Ca5ZnO6 in C2/m / DFT-r2SCAN / atomic volume: 13 Å3/atom
hexagonal Bi2Si3O9 in P6_3/m / DFT-HSE06 / atomic volume: 14 Å3/atom
cubic Hg2Ir2O7 in Fd-3m / DFT-r2SCAN / atomic volume: 12 Å3/atom
hexagonal Co3Si in P6_3/mmc / DFT-r2SCAN / atomic volume: 11 Å3/atom